{"compound": "bare Ta(110)", "system": "band of the C-H stretch of CH bonded to two C and Ru (5 modes per cell) at the reacting site after the step RuCp2 → Ru(C5H5)* + C5H5*, 1.2 nm² cell", "method": "DFT (PBEsol)", "remark": "not checked against measurements; the product may have lower forms", "infrared intensity (per cell, field normal to the surface) [km/mol]": 1.6}
{"compound": "amorphous In-Zn oxide (In:Zn = 2:1)", "system": "O atom (bonded to 3 In; 2.35 Å from the defect) at an O vacancy (charge +2; the missing O was bonded to 4 In; nearest metals In at 2.1 Å, In at 2.3 Å, In at 2.5 Å, In at 2.6 Å and In at 3.3 Å)", "method": "LAK on r2SCAN geometries", "remark": "such values missed their lab check; a learned potential made the glass", "quadrupole coupling C_Q of ¹⁷O [MHz]": 4.43}
{"compound": "beta-SiC", "system": "Si-site Pt (PtSi), q = +1, 1 unpaired spin", "method": "r2SCAN meta-GGA", "remark": "rough, as its electronic state depends on the k-points; sensitive to a small gap between the defect's levels", "stretching force constant between Pt and C (the 3 nearest C) [eV/Å²]": 9.3, "stretching force constant between Pt and C (the 4th nearest C) [eV/Å²]": 7.2}
{"compound": "amorphous InGaZnO4 network", "system": "reaction Zn-O + H2 → Zn-H + H-O of one molecule with one Zn-O bond, mean from a sample of 3 typical bonds", "method": "PBE0-D3(BJ) on r2SCAN+rVV10 geometries", "remark": "the same calculation in r2SCAN+rVV10 missed its lab check on reaction energies; a learned potential made the glass; the search is unsure in glasses with a metal; reducing the cations instead may be far more favourable", "reaction energy (from the free gas and the empty glass, negative if favourable) [eV]": 1.17}
{"compound": "gaseous SnBr2", "system": "name: tin dibromide", "method": "binary-encounter-Bethe (BEB) theory on G0W0 levels//ωB97X-D3(BJ)", "remark": "not checked against measurements", "total electron-impact ionization cross section at 10 eV [Å²]": 0.0607, "total electron-impact ionization cross section at 12 eV [Å²]": 1.17, "total electron-impact ionization cross section at 15 eV [Å²]": 3.80, "total electron-impact ionization cross section at 20 eV [Å²]": 7.32, "total electron-impact ionization cross section at 30 eV [Å²]": 11.2, "total electron-impact ionization cross section at 50 eV [Å²]": 13.3}
{"compound": "ferroelectric orthorhombic HfO2", "system": "interstitial Al atom (Al_{i}), chemical potentials referenced to the elemental phases", "method": "HSE06 hybrid DFT", "remark": "a lower state may be missing; not checked against measurements", "formation energy with Fermi level at valence band top (charge -3) [eV]": 21.69}
{"compound": "clean GaN(10-10)", "system": "surface Ga atom (bonded to 3 N, and to F of the adsorbate; 0.1 Å below the adsorbate-free surface's top heavy atom) beside intact adsorbed BF3, coverage = 1.01/nm2", "method": "r2SCAN on r2SCAN+rVV10 geometries", "remark": "partly dissociated, with a bond stretched by over 18%", "Bader charge of Ga (ground state) [e]": 1.68, "Bader charge of Ga (with the core hole, counting its charge) [e]": 2.00}
{"compound": "manganese at a Σ7 (321)[-111] symmetrical tilt grain boundary in body-centered cubic molybdenum", "system": "Mo-site substitution, solute areal density 1.08 nm⁻²", "method": "LDA + Landauer transport", "remark": "the same calculation in r2SCAN missed its lab check on pure metals' clean boundaries; the functionals differ widely on the added resistance; what a magnetic solute adds depends strongly on the functional; the functionals differ on the solute's moment; may not be converged; its magnetic state is unsure", "specific resistance added to the clean boundary's [fΩ m²]": 0.001, "specific resistance [fΩ m²]": 0.729, "mean electron reflection probability [%]": 47.6, "Landauer conductance per area [×10¹⁵ S/m²]": 0.6538}
{"compound": "β-Si3N4(0001) with 6.0 × 10¹⁴ NH2/cm² and 6.0 × 10¹⁴ NH/cm²", "system": "etch step (*N)2(*NH)Si(OCH3) + HCl(g) → (*N)2(*NH)SiCl + CH3OH(g) (HCl replacing OCH3), A_cell = 1.50 nm²", "method": "r2SCAN+rVV10", "remark": "the saddle may be that of another motion; so low a frequency is only rough", "lower bound on the transition state's imaginary frequency [cm-1]": 92}
{"compound": "AlN", "system": "Al-site Pd (PdAl), total spin moment of 3 μB in the 0 charge state and 2 μB in the -1 charge state", "method": "HSE06 hybrid DFT", "remark": "such barriers missed their lab check, and real ones can be far lower", "classical capture barrier from the configuration-coordinate curves (hole capture at charge -1) [eV]": 1.99, "Marcus capture barrier (hole capture at charge -1) [eV]": 1.62}
{"compound": "6-layer stack of BN in Ab Bc Ca Ab Ca Bc stacking", "system": "bottom-up stacking notation, uppercase anions", "method": "r2SCAN+rVV10", "remark": "not checked against measurements", "share of the conduction band minimum on layer 5 from the bottom [%]": 14, "share of the conduction band minimum on layer 6 from the bottom [%]": 4}
{"compound": "wurtzite ZnO", "space_group": "P63mc", "system": "Mo on Zn's site, charge +2, spin 1, about C3v symmetry, nucleus: Mo with 5 O at 1.91 to 2.19 Å, part of the defect and with the most spin", "method": "r2SCAN on HSE06 geometries", "remark": "not checked against measurements", "quadrupole coupling eQVzz/h of ⁹⁵Mo [MHz]": 6.16}
{"compound": "a C dangling bond (backed by three Si) with added H near the interface of Al2O3 on 4H-SiC(0001)", "system": "1.0 Å into the 4H-SiC from interface 2, the C face, (000-1), of 4H-SiC against Al2O3", "method": "HISS", "remark": "one site in one model; shallow levels aren't counted; a lower structure may be missing; a lower state of another sort isn't counted", "stable charge across the gap of 4H-SiC [e]": 0.00}
{"compound": "clean InAs(110)", "system": "neutral O atom on As's site, 1.57 nm² cell", "method": "r2SCAN+rVV10", "remark": "this method missed its lab check", "segregation energy from the sixth atomic layer to the top atomic layer (negative if favourable) [eV]": -0.67, "segregation energy from the sixth atomic layer to the second atomic layer (negative if favourable) [eV]": -0.21, "segregation energy from the sixth atomic layer to the third atomic layer (negative if favourable) [eV]": 0.08, "segregation energy from the sixth atomic layer to the fourth atomic layer (negative if favourable) [eV]": -0.05}
{"compound": "(CH3)3CNH2 adsorbed on Ru(0001) with an O precoverage of 9.8 nm⁻²", "system": "slab cell with a surface area of 1.02 nm²", "method": "rev-vdW-DF2", "net Bader charge on the adsorbate [e]": 0.26, "work function change on adsorption [eV]": -1.16, "highest harmonic wavenumber of the adsorbate [cm-1]": 3337}
{"compound": "amorphous In-Ga-Zn oxide (In:Ga:Zn = 4:1:1)", "system": "O vacancy with one H 4.0 Å away (charge 0; as H on metal; the missing O was bonded to 3 In and 1 Ga; the metals nearest to the vacant site are In at 1.8 Å, In at 1.9 Å, In at 2.5 Å, In at 3.3 Å and In at 3.4 Å)", "method": "HSE06 hybrid DFT", "remark": "not checked against measurements; a learned potential made the glass; it may ionize in a larger cell", "energy relative to the mean of the two neighbouring charge states (positive if this form is never stable) [eV]": 1.00}
{"compound": "MgO", "space_group": "Fm-3m", "system": "Ti on Mg's site next to interstitial H, in its lowest form at each charge", "method": "DD-r2SCAN", "remark": "not checked against measurements", "transition level above valence band (0/-1) [eV]": 6.64, "pressure coefficient of the transition level's height above the valence band (0/-1) [meV/GPa]": 30, "pressure coefficient of the transition level's depth below the conduction band (0/-1) [meV/GPa]": 34}
{"compound": "C on As's site with added H near the interface of Al2O3 on As-terminated In0.5Ga0.5As(001)", "system": "3.8 Å inside the In0.5Ga0.5As from interface 1, where its top As-terminated (001) surface meets Al2O3", "method": "HSE06 hybrid DFT", "remark": "one site in one model; not checked against measurements", "passivation reaction energy (negative if exothermic) exchanging atoms with H2 molecules (Fermi level at mid-gap of In0.5Ga0.5As) [eV]": -0.88}
{"compound": "ordered Hf0.5Zr0.5O2", "space_group": "Pc", "system": "Hf-site Ga next to Hf-site Ti (GaHf–TiHf), alloy with ordered site occupancies, energetically preferred defect structure taken separately for each charge", "method": "HSE06 hybrid DFT", "remark": "the pair may not be bound; the supercell may bias an open shell's anisotropy; not checked against measurements", "lowest principal value of the elastic dipole (positive if it expands the crystal) (charge -3, Fermi level at the valence band top) [eV]": 1.8, "middle principal value of the elastic dipole (positive if it expands the crystal) (charge -3, Fermi level at the valence band top) [eV]": 6.9, "highest principal value of the elastic dipole (positive if it expands the crystal) (charge -3, Fermi level at the valence band top) [eV]": 12.4}
{"compound": "pseudomorphic Si0.5Ge0.5 on Si(001)", "system": "Ge atom (bonded to 3 Si at 2.41 to 2.65 Å and 1 Ge at 2.45 Å; 2.1 Å from the defect's centre; 0.9 Å into the Si0.5Ge0.5 from the interface) at a Ge vacancy (charge -2; 2.1 Å into the Si0.5Ge0.5 from the interface) in a stack", "method": "HSE06 ΔSCF", "remark": "atoms' shifts narrowly missed their lab check; one small model of the interface", "core-level Ge 2p binding-energy shift (relative to the same atom without the defect) [eV]": -0.88}
{"compound": "amorphous ternary oxide containing gallium and zinc in a mole ratio of 5 to 1", "system": "Ga atom (bonded to 5 O; 2.52 Å from the defect) at interstitial H (charge -1; as H on metal; nearest metals Ga at 1.6 Å, Ga at 2.1 Å, Ga at 2.5 Å, Ga at 3.0 Å and Ga at 3.7 Å)", "method": "r2SCAN meta-GGA", "remark": "such values missed their lab check; a learned potential made the glass; usually not the lowest form at this charge; includes a lasting rearrangement of the glass", "quadrupole coupling C_Q of ⁷¹Ga [MHz]": -12.3, "field-gradient asymmetry η": 0.40}
{"compound": "thermal ALD, Ni(CH2CHCH2)Cp/NH3/H2, Ni on Ni(111)", "system": "doses: 10 Pa for 2 s then 100 Pa for 10 s then 100 Pa for 10 s, with 5 s purges", "method": "a mean-field microkinetic model on rev-vdW-DF2 (worse than guessing on published processes)", "remark": "this model missed its lab check; the model has no sink for the precursor's carbon, so any that stays limits growth; self-limited growth, with solid C favoured", "net Ni growth per cycle (200 °C) [atoms/nm²]": 0.17}
{"compound": "the transition state of the gas-phase protolysis Al(CH3)2Cl + HN(CH3)2 → Al(N(CH3)2)(CH3)Cl + CH4", "system": "singlet path", "method": "ωB97X-D3(BJ)", "magnitude of the imaginary frequency [cm-1]": 1481, "Al-H distance (additional bond between the two reactants) [Å]": 1.78, "Al-H Mayer bond order (additional bond between the two reactants)": 0.19, "total Hirshfeld charge on the first reactant's atoms [e]": -0.04}
{"compound": "HfSiO4", "space_group": "I41/amd", "system": "La on Hf's site next to P on Si's site, charge +1, spin 1/2, about C2v symmetry, nucleus: O with 1 Si at 1.62 Å, 1 Hf at 2.20 Å and 1 La at 2.29 Å, 2.64 Å from the atom with the most spin, mean of 2 alike", "method": "PBEsol on HSE06 geometries", "remark": "not a gapped ground state in this method", "isotropic ¹⁷O hyperfine coupling a [MHz]": -6.73, "axial ¹⁷O hyperfine coupling b (A∥ = a + 2b) [MHz]": -12.5, "quadrupole coupling eQVzz/h of ¹⁷O [MHz]": 2.65, "net spin on the atom (in its Voronoi cell) [electrons]": 0.085}